r2SCAN meta-GGA gives AgHfTeO$_6$ (C2/c, #15) a nearest-neighbour Te–O distance of 1.90 Å, a nearest-neighbour Hf–O distance of 2.03 Å and a nearest-neighbour Ag–O distance of 2.16 Å.
r2SCAN meta-GGA gives Pd$_4$AgSn (C2/m, #12) a ratio of absorption cross-section to particle volume for a small sphere suspended in water at wavelengths of 400 to 700 nm of 22 μm²/μm³ and a ratio of absorption cross-section to particle volume for a small sphere suspended in water at wavelengths of 700 to 1350 nm of 5.2 μm²/μm³.
r2SCAN+rVV10 gives C$_9$H$_{13}$NO$_3$ (P$\bar{1}$, #2) a m*$_{DOS}$ (electrons) of 5.6 m_e, a 300 K effective density of conduction-band states N$_C$ of 3.3e+20 cm⁻³, an energy offset of the second conduction band from the first of 0.28 eV, a hole effective mass of 4.3 m_e, a m$_h$* (DOS) of 4.0 m_e and a valence band effective density of states N$_v$ at 300 K of 2e+20 cm⁻³.
r2SCAN+rVV10 predicts that Sc$_4$NIBr$_4$ (C2/m, #12) has a real part ε$_1$ of the complex permittivity for 633 nm light of 4.4 and an ε″(633 nm) of 7.9.